Simulation summary

We ran vdW-DF on CaHfIrGa in F-43m and found that its hole mass (harmonic mean over directions) is 0.543 m_e.

We ran r2SCAN+rVV10 on Sn2NiF6 in P-3 and found that its hole mass (harmonic mean over directions) is 3.374 m_e and its largest spin moment on one atom is 1.759 μB.

We ran PBEsol on BaSrCa2Zr2Ti2O12 in R3m and found that its hole mass (harmonic mean over directions) is 1.369 m_e.

We ran r2SCAN+SOC on CdSbSe2I in C2/m and found that its hole mass (harmonic mean over directions) is 0.788 m_e.

We ran TASK on YScAlInN4 in P2/m and found that its hole mass (harmonic mean over directions) is 0.824 m_e.

When a nanosheet of Sc2O2ClBr in Pmm2 (1L) is calculated with N12, the hole mass (harmonic mean over directions) is 1.213 m_e.

We ran PBEsol+D3(BJ)+U on BeZn3SeTe3 in Cm and found that its hole mass (harmonic mean over directions) is 0.309 m_e.

We ran PBEsol on Ba2RaAl3Si3H3 in R3 and found that its hole mass (harmonic mean over directions) is 0.697 m_e, its median energy of the optical transitions is 2.606 eV and its energy of mixing from RaAlSiH and BaAlSiH in the P3m1 structure is 2.282 meV/atom.

We ran LDA on a sheet of W2S3Te in C2/m (1 layer) (remark: doubtful) and found that its hole mass (harmonic mean over directions) is 4.517 m_e.

We ran PBEsol+D3(BJ) on BaBi2B2O7 in R32 and found that its hole mass (harmonic mean over directions) is 1.490 m_e.

When a nanosheet of Ga4TeSeS2 is calculated with GLLB-SC, the hole mass (harmonic mean over directions) is 0.235 m_e.

When CsCrTe2 in R-3m is calculated with r2SCAN+rVV10, the hole mass (harmonic mean over directions) is 0.419 m_e and the largest spin moment on one atom is 3.416 μB.